HSE predicts that Au-site Ga in Au12Ge [Im-3] (sublattice concentration 1/24) has a DOS within ~0.4 eV of EF of 0.264 states/eV per atom.